Simulation summary

| formula | space group | system | functional | result |
|---|---|---|---|---|
| NaH2I | P21/m | sheet, 2 layers | N12 | electron affinity χ 1.29 eV |
| V7Pd | Im-3m | - | r2SCAN | unit-cell parameter a 5.976 angstrom; density 7.205 g/cm^3; mean distance to the closest neighbouring atom 2.588 angstrom; mean interatomic distance between palladium and its 8 nearest neighbouring atoms 2.588 angstrom |